Computed values

(101) Ag2Au4Ca surface [No. 139], 12.8 Å film by r2SCAN -> surface energy 0.93 J/m2
SrGaSi [P-6m2], (11-20) surface, 22.9 Å film by PET-OMAD-S (machine-learned potential) -> surface energy 0.79 J/m2
(110) AgCoTi4 surface [No. 123], 8.3 Å film by MACE-MPA-0 (machine-learned potential) -> surface energy 1.69 J/m2
(101) Co2SmGe2 surface [No. 139], 3.7 Å film by PBEsol+SOC -> surface energy 1.76 J/m2